r2SCAN run on GaSc6N7 (I4/mmm) finished: V/N = 11 Å³/atom
TPSS run on Cs2CaH4 (I4/mmm) finished: V/N = 23 Å³/atom
HSE06 run on Al2GaP2As (P3m1), under uniaxial strain of +2% in the [11-20] direction, other dimensions fixed finished: calculated VBM–CBM gap = 2.0 eV
PET-OMAD-S (machine-learned potential) run on InScAu2Si2 (P-6m2) finished: K_0 = 99 GPa
r2SCAN run on Cu3Si (tricopper silicide) (I4/mmm) finished: ab-plane electron-phonon resistivity at 300 K = 5.397 uOhm cm, phonon-limited resistivity along the c axis at 300 K = 6.924 uOhm cm, EPC constant λ = 0.260, mean free path of electrons at 300 K = 16.64 nm [expt.: Cu3Si (phase not stated): resistivity = 53 μΩ cm (film, 293 K)]
LDA run on PdInCu (P2_1/m) finished: average DOS within approximately ±0.2 eV of the Fermi level = 0.268 states/eV per atom
vdW-DF3-opt1 run on NaSrBa2 (P4mm) finished: average DOS within approximately ±0.2 eV of the Fermi level = 1.395 states/eV per atom, average electron speed at the Fermi level = 2.141 10⁵ m/s
r2SCAN run on Sc6InYN8 (R3m) finished: average electron effective mass = 0.35 mₑ
r2SCAN run on ScHf4Ti (Amm2) finished: average DOS within approximately ±0.2 eV of the Fermi level = 0.691 states/eV per atom
r2SCAN+D3(BJ) run on KH2I (Pmmn) (remark: doubtful) finished: V/N = 28 Å³/atom
optB88-vdW run on H3SBr (R3m), ε_[1-100] = +3%, uniaxial finished: lowest optical phonon frequency at Γ (imaginary shown as negative) = 115.4 cm^-1
HSE06 run on V2TaN3 (P4/mmm), lattice parameters set to TaNb2N3 values finished: calculated VBM–CBM gap = 0.0 eV